First-principles data

compound  space group  system  theory  remark  result
unsupported 8-cation-layer (011) slab cleaved from ferroelectric o-ZrO2 (Pca21)  -  P ∥ c, 1 NH3(ads) per face, 38 Å² cell  PBEsol on r²SCAN+rVV10 geometries  not checked against measurements; includes the effect of the field from its faces' net charge; it may have no barrier to the lower form; rough, as the bare film leaves this phase; only metastable  energy change from the bare film (per NH3 taken up, negative if favorable) -0.186 eV
polar orthorhombic (Pca21) Hf0.5Zr0.5O2 with Ti on 9.38% of the cation sites  -  0 GPa, Zr15Hf14Ti3O64 quasirandom supercell, single configuration, single domain, 1-axis on the long axis, 3-axis on the polarization vector as defined from cubic fluorite  GGA-PBEsol  not checked against measurements  elastic constant C11 274 GPa; elastic constant C22 358 GPa; elastic constant C33 350 GPa; elastic constant C23 104 GPa; elastic constant C13 63 GPa; elastic constant C12 95 GPa
reaction BH2Br(g) + e⁻ → BH2⁺(g) + Br⁻(g) + e⁻  -  -  r²SCAN-D4//ωB97X-D3(BJ)  not checked against measurements  thermochemical threshold energy at 0 K 9.72 eV
amorphous indium-gallium oxide (1:1 In:Ga)  -  In atom (neighbours O at 2.09, 2.10, 2.19 and 2.19 Å; H at 1.79 Å; nearest metal In at 3.25 Å; 1.79 Å from the defect) at an O vacancy holding one H (charge -1; as H on metal; the missing O was bonded to 3 In; nearest metals In at 1.7 Å, In at 1.9 Å, In at 2.4 Å, Ga at 3.4 Å and In at 3.4 Å)  r²SCAN ΔSCF  not checked against measurements; a learned potential made the glass; metals trap two of the electrons, and in HSE06 such forms are almost never as stable as charge +1; without the cell's charged background, about 0.2 eV higher per unit of positive charge  core-level In 3d binding-energy shift (relative to its element's mean in the defect-free film) -0.74 eV
reduced-density amorphous InGaZnO4 (ρ = 4.75 g cm⁻³)  -  8 O atoms (those within 4 Å of the defect) at an O vacancy (charge 0; the missing O was bonded to 2 Ga and 1 Zn; nearest metals Zn at 1.3 Å, Ga at 1.6 Å, Ga at 1.7 Å, Ga at 3.5 Å and In at 3.8 Å)  r²SCAN  not checked against measurements; a learned potential made the glass  mean initial-state O 1s binding-energy shift (relative to the same atoms without the defect) 0.07 eV
gas-phase electron-impact ion-pair formation C5F10O + e⁻ → CF3C(O)C(CF3)2⁺ (weakly bound complex) + F⁻ + e⁻  -  parent molecule: perfluoro(3-methyl-2-butanone)  PBE0-D3(BJ)//ωB97X-D3(BJ)  not checked against measurements  thermochemical threshold energy at 0 K 8.81 eV
interstitial H in amorphous In-Zn oxide (In:Zn = 1:5)  -  150-atom sample no. 3  HSE06 (relaxed in HSE06)  a learned potential made the glass; not checked against measurements; the RPA puts such levels lower in energy  transition level below conduction band (+1/-1, between each charge's most stable site, counting only the hydride at -1) -0.65 eV; transition level below conduction band (+1/-1, between each charge's most stable site) -0.45 eV
the gas-phase dissociative electron attachment e⁻ + Ta(NtBu)Br3 → Ta(NtBu)Br2⁻ + Br  -  -  ωB97M-V//ωB97X-D3(BJ)  not checked against measurements; a ground state's spin is unsure; spin-contaminated  thermochemical threshold energy at 0 K 2.57 eV
rs-GaN with 16.7 cation% Sc  -  cell and ions relaxed to zero stress, single Ga40Sc8N48 SQS cell  DFT-LDA  the same calculation in r2SCAN+rVV10 missed its lab check  energy relative to the wurtzite phase 563.1 meV per formula unit
B-Nb2O5  C2/c  interstitial H  DD-RSH-CAM  -  distance from the H atom to its nearest neighbour, O (charge +1) 0.96 Å; distance from the H atom to its nearest neighbour, O (charge 0) 0.96 Å; distance from the H atom to its nearest neighbour, O (charge -1) 0.96 Å
Si nitride Si-N bond cleavage by F⁻ (Si(NHSiH3)(NH2)2-NHSiH3 cluster, water as solvent)  -  explicit solvation by 3 further H2O, 1 mol dm⁻³ etchant, by an associative mechanism  LC-ωPBE-D3(BJ)/SMD//B3LYP-D4  this method missed its lab check  Gibbs energy of the reactant complex relative to the separated reactants (25 °C) 25.9 kJ/mol; Gibbs energy of the first transition state relative to the separated reactants (Si-F forms, 25 °C) 59.6 kJ/mol; Gibbs energy of the first intermediate relative to the separated reactants (adduct, 25 °C) 51.1 kJ/mol; Gibbs energy of the second intermediate relative to the separated reactants (adduct, 25 °C) 76.4 kJ/mol; Gibbs energy of the third transition state relative to the separated reactants (Si-N breaks, 25 °C) 88.0 kJ/mol; Gibbs energy of the product complex relative to the separated reactants (25 °C) 24.3 kJ/mol
amorphous MoO3, OH coverage 4.1 nm⁻² (native MoOx model)  -  bis(cyclopentadienyl)dimethylhafnium adsorbed, A = 1.46 nm² per cell  r²SCAN+rVV10  not checked against measurements; one patch of a glass that a learned potential made  molecular adsorption energy (negative if bound) -0.91 eV